Simulation summary

ordered InSb₀.₅As₀.₅ [P3m1] by AM05 => volume per atom 32 Å3/atom
ZrAgGa₂ [P4/mmm] by DFT (r2SCAN) => a-axis lattice constant 4.213 Å, cell parameter along the c axis 3.946 Å, calculated density 8.028 g/cc, average distance from each atom to its closest neighbor 2.886 Å
SnSi3 [Cmcm] by TASK => near-Fermi-level density of states (DOS, window half-width ≈ 0.2 eV) 0.119 states/eV per atom
Co₄AlIn₂Ge [Pmmm], (001) plane strained biaxially by +4.5%, remaining dimensions unchanged by CHGNet 0.3.0 (machine-learned potential) => lowest zone-centre optic mode frequency (negative when imaginary) -121.0 cm^-1
SnZn₄Se₅ [Imm2] by DD-RSH-CAM+SOC => calculated electronic band gap 1.6 eV
MoGaOCl4 [C2] by PBEsol+DMFT => largest long-lived d-shell local moment in the paramagnetic state 0.899 μ_B, largest unscreened (instantaneous) d-shell local moment 1.718 μ_B
CuHg₂GaSe₄ [I4̄] by hybrid DFT (HSE06) => volume per atom 25 Å3/atom
HfMoSn2S8 [C2/m], +1.5% biaxial strain in the (010) plane by DFT (PBEsol) (remark: without LO-TO splitting) => maximum zone-center phonon frequency (no LO-TO splitting) 334 cm^-1
Ag2Hg2Sc2TeS5 [P1] by hybrid DFT (HSE06) => E_form -0.9 eV/atom
Pb2Ge2STe3 [R3m] by N12 => volume per atom 29 Å3/atom
SrSnH6 [Fm-3m] by DFT (PBEsol) => lowest zone-centre optic mode frequency (negative when imaginary) -167.1 cm^-1
In₃B₄P₄As₃ [R3m] by hybrid DFT (HSE06) => volume per atom 17 Å3/atom
Hg₄Zn₂S₃Se₃ [P3m1] by AM05+U => volume per atom 25 Å3/atom
Ti₂VC₃ [P3̄m1] by PET-OMAD-S (machine-learned potential) => bulk modulus 250 GPa
Nb₄Ag₃ [P6/mmm] by MACE-MPA-0 (machine-learned potential) => bulk modulus 135 GPa
TaRe₂S₅Se [P3m1] by DFT (LDA) (remark: doubtful) => E_form -0.7 eV/atom
wurtzite ZnTe [P63mc], +0.75% biaxial strain in the (10-10) plane by optB88-vdW => strain energy per atom 1.215 meV atom⁻¹, ⟨σ_∥⟩ (tension positive) 0.595 GPa
LiHfIrSn [F-43m] by mBEEF => calculated electronic band gap 1.9 eV
ScGeSb [P4/nmm] by vdW-DF-cx => E_form -0.6 eV/atom
Tl₂PbI₂Cl₂ [Cm] by hybrid DFT (HSE06) => calculated electronic band gap 3.2 eV
YRh2NiB [P4/mmm], +2% uniaxial strain along [100] by DFT (PBEsol) => calculated electronic band gap 0.0 eV
SrScAl₂ [Amm2] by hybrid DFT (HSE06) => bulk modulus 42 GPa
LaHgHfP₃ [P2₁/m] by MACE-MPA-0 (machine-learned potential) (remark: without LO-TO splitting) => maximum zone-center phonon frequency (no LO-TO splitting) 315 cm^-1
ordered MgTe₀.₂₅Se₀.₇₅ [Pm3̄m] by DFT (r2SCAN) => volume per atom 22 Å3/atom